compound; method; remark; result
gas-phase reaction GaMe2(SiH3) → GaMe(SiH3) + Me; PBE0-D3(BJ); not checked against measurements; "bond dissociation enthalpy at 298 K 297.7 kJ/mol; reaction entropy at 298 K and 1 bar 146 J/(mol K)"
gas-phase reaction GaMe2(OiPr) → GaMe2 + OiPr; ωB97M-V//PBE0-D3(BJ); not checked against measurements; "bond dissociation enthalpy at 298 K 401.0 kJ/mol; Gibbs energy of reaction at 298 K and 1 bar 349 kJ/mol; Gibbs energy of reaction at 500 K and 1 bar 311 kJ/mol; Gibbs energy of reaction at 700 K and 1 bar 273 kJ/mol"
gas-phase reaction SnMe3(OEt) → SnMe3 + OEt; r2SCAN-D4//PBE0-D3(BJ); not checked against measurements; bond dissociation enthalpy at 298 K 317.1 kJ/mol
gas-phase reaction GaMe2(NHEt) → GaMe2 + NHEt; ωB97M(2)//PBE0-D3(BJ); not checked against measurements; bond dissociation enthalpy at 298 K 369.4 kJ/mol
gas-phase reaction TiCp(NEt2)3 → TiCp(NEt2)2 + NEt2; ωB97M(2)//PBE0-D3(BJ); not checked against measurements; bond dissociation enthalpy at 298 K 280.8 kJ/mol
gas-phase reaction Zr(NMe2)(OH)3 → Zr(NMe2)(OH)2 + OH; PBE0-D3(BJ); not checked against measurements; "bond dissociation enthalpy at 298 K 501.4 kJ/mol; reaction entropy at 298 K and 1 bar 132 J/(mol K)"
the gas-phase reaction AlH3(PH3) → AlH3 + PH3; ωB97M(2)//PBE0-D3(BJ); this method missed its lab check; bond dissociation enthalpy at 298 K 55.1 kJ/mol
gas-phase reaction RhH(PF3)4 → Rh(PF3)4 + H; PBE0-D3(BJ); not checked against measurements; "bond dissociation enthalpy at 298 K 306.2 kJ/mol; reaction entropy at 298 K and 1 bar 144 J/(mol K)"
the gas-phase reaction GeH2(NMe2)2 → GeH(NMe2)2 + H; ωB97M-V//PBE0-D3(BJ); -; "bond dissociation enthalpy at 298 K 336.0 kJ/mol; Gibbs energy of reaction at 298 K and 1 bar 298 kJ/mol; Gibbs energy of reaction at 500 K and 1 bar 272 kJ/mol; Gibbs energy of reaction at 700 K and 1 bar 245 kJ/mol"
gas-phase reaction WCl(OiPr)5 → WCl(OiPr)4 + OiPr; PBE0-D3(BJ); not checked against measurements; "bond dissociation enthalpy at 298 K 312.0 kJ/mol; reaction entropy at 298 K and 1 bar 217 J/(mol K)"
gas-phase reaction Ni(PMe3)3 → Ni(PMe3)2 + PMe3; PBE0-D3(BJ); this method missed its lab check; "bond dissociation enthalpy at 298 K 143.8 kJ/mol; reaction entropy at 298 K and 1 bar 153 J/(mol K)"
gas-phase reaction Te(OEt)2 → Te(OEt) + OEt; PBE0-D3(BJ); not checked against measurements; "bond dissociation enthalpy at 298 K 220.5 kJ/mol; reaction entropy at 298 K and 1 bar 201 J/(mol K)"